Calculated properties

crystal & symmetry & system & method & result & measured \\
\hline
CuInSSe & R3m & +0.5% uniaxial strain along [11-20] & PBE & cell volume per atom 24 Å³ per atom & - \\
SiO2 & Ima2 & - & PBEsol & calculated band gap Eg 5.7 eV & SiO2 (phase not stated): band gap 9.0 eV (indirect) \\
GaAlIn3Y3N8 & Cm & +2.4% uniaxial strain along [001] & PET-OMAD-S (machine-learned potential) & cell volume per atom 12 Å³ per atom & - \\
NbTiZr2C2Si2 & Pmm2 & +1.6% biaxial strain in the (010) plane & MACE-MPA-0 (machine-learned potential) & cell volume per atom 16 Å³ per atom & - \\